Calculated properties

PBEsol run on Ni2AgGe in Fm-3m, on the lattice of Ni2AgSn finished: net moment = 0.00 μB per atom
GW (G0W0@PBE) run on 3C-SiC in No. 216, (001) biaxial strain, ε_∥ = +1%, ε_⊥ = 0 finished: calculated band gap = 2.13 eV [expt.: unstrained SiC (3C, F-43m): band gap 2.3 eV (indirect)]
PBE run on antifluorite Rb2Se in Fm-3m finished: mean electron mass = 0.31 electron masses
PET-OMAD-S (machine-learned potential) run on Mg5Cd in No. 189 finished: shear modulus (Hill average) = 19.55 GPa, Young's modulus (Hill average) = 50.26 GPa, highest zone-centre vibration of the computed cell = 251.8 cm⁻¹, energy of mixing from Cd and Mg in the P63/mmc structure = -50.28 meV/atom, Poisson's ratio (Hill average) = 0.285, longitudinal speed of sound in a polycrystal = 4.655 km/s